Calculated properties

| compound | space group | system | theory | remark | result | experiment |
|---|---|---|---|---|---|---|
| HfNi$_{2}$Al$_{5}$ (116) | I4/mmm, no. 139 | spin-unpolarized | r2SCAN+rVV10 | - | work function Φ 4.32 eV | - |
| Ho2NiSi | P21/m | - | r2SCAN | - | λ⟨ω²⟩ (r2SCAN, with any SOC correction) 70 meV²; ω$_{log}$ (r2SCAN, with any SOC correction) 12.6 meV | - |
| AgZnGaTe$_{3}$ | I-42d, no. 122 | - | HSE06 | - | calculated E$_{gap}$ 1.33 eV | - |
| Ag2HgGeTeSe3 | Cm | (001) surface | r2SCAN+rVV10 | - | specific surface energy 0.35 J m⁻² | - |
| wurtzite-derived Mg$_{2}$SbN$_{3}$ | - | temperature: 300 | PBEsol | - | largest eigenvalue of the κ$_{l}$ tensor at 300 K (Peierls–Boltzmann equation, DFT-PBEsol) 43.35 W/m·K; average lattice thermal conductivity of the isotopically pure crystal at 300 K (BTE, PBEsol) 38.50 W/m·K; PBEsol-BTE ratio of four-phonon to total scattering for heat-transporting modes at T = 300 K 2.7 %; mean free path at which the normalised cumulative κ$_{ph}$ reaches 0.5 at 300 K in PBEsol BTE calculations 220.1 nm; phonon thermal conductivity in the a direction at 300 K from the BTE with PBEsol force constants 33.73 W/m·K; b-axis lattice thermal conductivity κ$_{lat}$ at 300 K (PBEsol, phonon BTE) 34.54 W/m·K | - |
| AgS$_{2}$ | Pa-3, no. 205 | - | r2SCAN+rVV10, harmonic | - | ω$_{min}$ at cell-doubling q-points (r2SCAN, negative if imaginary) 49 cm^-1; highest zone-centre mode frequency from r²SCAN, neglecting LO–TO splitting 549 cm^-1; lowest zone-centre optical mode frequency calculated with r2SCAN (negative if imaginary) 68 cm^-1; phonon DOS centroid (r2SCAN) 187 cm^-1; E$_{ZPE}$ (r2SCAN) 34.7 meV/atom; upper bound over lower bound of the lowest forbidden phonon frequency range (DFT-r2SCAN, 1 if there is none) 2.17 | - |
| Sr$_{2}$Ca$_{2}$Sb$_{2}$O | I4/mmm, no. 139 | - | perturbation theory (r2SCAN) | - | electronic dielectric constant supplied to AMSET 7.4 | - |
| MnTiO4 | P21/c | - | HSE06 | - | highest zone-centre vibrational wavenumber from HSE06, excluding the LO shift 821 cm^-1; IR intensity of the strongest mode (HSE06) 3792 km/mol per formula unit; volume-normalized sum of all IR mode intensities calculated with HSE06 206.95 km/mol per Å³; HSE06 intensity of the strongest IR band as a share of the total IR intensity 31 %; wavenumber of the most intense infrared band calculated with HSE06 354 cm^-1 | - |
| In$_{4}$As$_{3}$S | I-42m, no. 121 | - | r2SCAN+rVV10 | - | heat of formation -0.34 eV/atom | - |
| Zr$_{3}$SnO$_{8}$ (112) | I-42m, no. 121 | - | r2SCAN+rVV10 | - | specific surface energy 1.54 J m⁻² | - |
| BaB$_{2}$S$_{4}$ | Cc, no. 9 | - | r2SCANh | - | calculated direct band gap 3.76 eV; calculated band gap with SOC 3.65 eV; mass per unit volume 3.15 g/cm3; formation energy ΔE$_{cp}$ relative to the most competing phases -36 meV/atom | - |
| TaVP | Pnma, no. 62 | - | r2SCAN | - | heat of formation -0.91 eV/atom | - |
| Ba2S | P4/nmm | - | r2SCAN, from the Fermi surface | - | average plasma frequency ω$_{p}$ 2.07 eV | - |
| Heusler Co2ZrSn | Fm-3m | - | r2SCAN | - | percentage of the positive CTE contribution offset by negative-Grüneisen modes at 300 K (r2SCAN) 0.00 %; mean linear thermal expansion coefficient at 300 K within the full quasi-harmonic approximation (r2SCAN) 9.8 ppm/°C | - |
| ZnHf$_{4}$N$_{3}$ | P6$_{3}$/mmc, no. 194 | - | G0W0 from r2SCAN | - | hot-electron lifetime at 2 eV (G0W0) 7.9 fs; electron IMFP at 2 eV (G0W0) 4.0 nm; electron IMFP at 5 eV (G0W0) 0.8 nm; τ$_{h}$ at 2 eV (G₀W₀) 4.2 fs; inelastic scattering length of holes at 2 eV in the G0W0 approximation 1.7 nm | - |
| InPd4Rh2NdB | P4mm | - | r2SCAN | 4f moments left out | magnetic moment per atom 0.00 μB per atom | - |
| CaTiGe$_{2}$O$_{6}$ | P2$_{1}$/c, no. 14 | - | HSE06 | - | calculated direct band gap 3.29 eV | - |
| Sc$_{2}$Al (0001) | P6$_{3}$/mmc, no. 194 | - | r2SCAN | - | specific surface energy 1.48 J m⁻² | - |
| Ni$_{2}$Pa$_{3}$B$_{2}$N$_{3}$ | I4/mmm, no. 139 | - | r2SCAN | - | mass per unit volume 11.73 g/cm3; formation energy ΔE$_{cp}$ relative to the most competing phases 9 meV/atom; atomisation energy per atom 6.76 eV/atom; Fermi-level density of states 0.46 per eV per atom | - |
| GaAl$_{3}$O$_{6}$ | P-1, no. 2 | - | HSE06 | - | magnetic moment per atom 0.00 μB per atom | - |
| Cs$_{2}$PdBi$_{2}$ | Cmcm, no. 63 | - | a learned potential, harmonic, on a structure that the potential relaxed and DFT didn't | - | lowest Γ-point optical phonon frequency from a machine-learned potential (negative if imaginary) 28 cm^-1; maximum phonon frequency at Γ from a machine-learned interatomic potential (no NAC) 193 cm^-1; lowest phonon frequency at cell-doubling wavevectors from a machine-learning potential (negative if imaginary) -6 cm^-1; phonon ω$_{max}$ (MLIP) 193 cm^-1 | - |
| NaYIrO$_{4}$ | Amm2, no. 38 | - | Meep, on r2SCAN | - | wire-grid polarisation extinction ratio for 365 nm light 4.4 dB; WGP transmission T (λ = 365 nm) 86 % | - |
| defect chalcopyrite zinc gallium telluride | I-4, no. 82 | - | r2SCAN | - | mass per unit volume 5.50 g/cm3; formation energy ΔE$_{cp}$ relative to the most competing phases -16 meV/atom; atomisation energy per atom 2.78 eV/atom | density 5.67 g/cm³ (defect chalcopyrite, structure assignment uncertain) |
| BaPdGa | Pnma | - | r2SCAN | - | spectral width of the hyperbolic region 0.00 eV; chroma 4; L* 80; CIELAB a* -2; CIELAB b* 4; lowest principal plasma energy 2.31 eV | - |